Crystal & Space group & System & Method & Substitution energy [eV] \\
\hline
Al5Ti2Zr & No. 139 & silicon at the aluminum position (next to 8 Al and 4 Zr), substituted fraction x = 1/25 & MACE-MPA-0 (machine-learned potential) & 0.18 \\